We ran PBEsol on a sulfur atom occupying an oxygen lattice site in kappa-phase Zr$_9$Mo$_4$O$_3$ (1 of 6 replaced) and found that its density of states within about 0.4 eV of the Fermi level is 0.706 states/eV per atom.
When a zinc atom occupying an aluminum lattice site in IrCuAl$_2$ (Fm-3m, no. 225) (1 of 16 replaced) is calculated with PBEsol, the density of states within about 0.4 eV of the Fermi level is 0.367 states/eV per atom.
We ran WC on Sr3Al2Sn4 (C2/m) and found that its density of states within about 0.4 eV of the Fermi level is 0.226 states/eV per atom.
When a neutral Ge vacancy (site 4 of 8) in Y4FeGe8 (Pmm2) (26-atom cell) is calculated with r2SCAN, the density of states within about 0.4 eV of the Fermi level is 0.419 states/eV per atom, the spin polarisation near the Fermi level is -8.17 %, the net spin moment of the cell is 5.215 μB and the largest spin moment on one atom is 2.578 μB.
When Sn substituting for Nb in Nb3S4 (P63/m) (1 in 12) is calculated with r2SCAN, the density of states within about 0.4 eV of the Fermi level is 0.367 states/eV per atom.
When Nb$_3$SnS$_6$ (P6$_3$22, no. 182) is calculated with HISS, the density of states within about 0.4 eV of the Fermi level is 0.256 states/eV per atom.
We ran PBEsol on Fe2Si (P4/mmm) and found that its density of states within about 0.4 eV of the Fermi level is 0.717 states/eV per atom, its spin polarisation near the Fermi level is 28.08 % and its largest spin moment on one atom is 2.647 μB.
When a neutral calcium-on-magnesium antisite (12-fold site) in CaMg$_6$Cu$_6$ (P6/mmm, no. 191) (simulation box of 39 atoms) is calculated with PBEsol, the density of states within about 0.4 eV of the Fermi level is 0.439 states/eV per atom.
We ran r2SCAN on In$_6$TeSe$_3$S$_4$ (P1, no. 1) and found that its density of states within about 0.4 eV of the Fermi level is 0.197 states/eV per atom and its energy of mixing from In3Se2S2 and In3Te2S2 in the C2/m structure is 3.320 meV/atom.
We ran PBEsol on a neutral antimony-on-silver antisite in BaPdAgSb$_2$ (P4/nmm, no. 129) (simulation box of 30 atoms) and found that its density of states within about 0.4 eV of the Fermi level is 0.364 states/eV per atom.
We ran PBEsol on a germanium atom occupying an arsenic lattice site in CaCu$_2$As$_2$ (P-3m1, no. 164) (1 of 18 replaced) and found that its density of states within about 0.4 eV of the Fermi level is 0.560 states/eV per atom.
When V$_7$Pt (Im-3m, no. 229) is calculated with MS-PBEl, the density of states within about 0.4 eV of the Fermi level is 1.132 states/eV per atom.